Simulation summary

Task: estimate the r²SCAN result for a (110)-oriented L10 NiFe surface [P4/mmm] (5.2 Å film) (remark: doubtful: it includes the strain energy of another functional's geometry).
Answer: surface formation energy 2.57 J/m2

Task: estimate the PET-OMAD-S (machine-learned potential) result for a (10-10)-oriented LiSbTe2 surface [P-3m1] (11.1 Å film).
Answer: surface formation energy 0.31 J/m2

Q: What does LDA give for a (010)-oriented orthorhombic platinum silicide surface (7.2 Å film) (remark: doubtful: it includes the strain energy of another functional's geometry)?
A: The surface formation energy is 1.96 J/m2.

Q: What does PBE+SOC give for a (110)-oriented zinc-blende gallium arsenide surface (10.0 Å film) (remark: doubtful: it includes the strain energy of another functional's geometry)?
A: The surface formation energy is 0.60 J/m2.
In the lab, the (110) surface of GaAs (F-43m) shows a surface energy of 0.86 J/m² (zinc-blende, (110) face).

Q: What does GGA-PBEsol give for the (001) surface of VO2 [Pnma] (4.2 Å film)?
A: The surface formation energy is 1.06 J/m2.

Q: What does PET-OMat-S+D3(BJ) (machine-learned potential) give for the (11-20) surface of CdZn3S2Se2 [P3m1] (6.0 Å film)?
A: The surface formation energy is 0.50 J/m2.

Task: estimate the PET-OMat-S (machine-learned potential) result for the (001) facet of NiB (nickel monoboride) [Cmcm] (6.0 Å film).
Answer: surface formation energy 2.41 J/m2

Task: estimate the GGA-PBE result for the (0001) facet of TaGe2 (tantalum digermanide) [P6222] (11.2 Å film) (remark: doubtful: it includes the strain energy of another functional's geometry).
Answer: surface formation energy 1.66 J/m2

Task: estimate the GGA-PBEsol result for a (101)-oriented FeZr2 surface [I4/mcm] (4.2 Å film).
Answer: surface formation energy 1.87 J/m2

Task: estimate the PET-OMat-S (machine-learned potential) result for the (100) surface of Ni2GaAs [Pmn21] (6.9 Å film).
Answer: surface formation energy 1.20 J/m2

Task: estimate the r²SCAN result for a (11-20)-oriented ZrHfCN surface [R3m] (9.8 Å film) (remark: doubtful: it includes the strain energy of another functional's geometry).
Answer: surface formation energy 3.32 J/m2

Q: What does LAK give for the (010) surface of orthorhombic MgSiN2 [Pna21] (13.0 Å film) (remark: doubtful: it includes the strain energy of another functional's geometry)?
A: The surface formation energy is 2.09 J/m2.

Q: What does GGA-PBEsol give for a (010)-oriented CoFeB2 surface [Pmc21] (3.9 Å film)?
A: The surface formation energy is 3.30 J/m2.

Q: What does GGA-PBEsol give for the (001) facet of PtAs2 (platinum diarsenide) [C2/m] (16.6 Å film)?
A: The surface formation energy is 0.84 J/m2.

Task: estimate the WC result for the (010) facet of Ge2Sb2Te5 (GST) [Cm] (9.2 Å film) (remark: doubtful: it includes the strain energy of another functional's geometry).
Answer: surface formation energy 0.31 J/m2

Q: What does MACE-MPA-0 (machine-learned potential) give for a (0001)-oriented Cu3InO2 surface [R-3m] (6.5 Å film)?
A: The surface formation energy is 0.09 J/m2.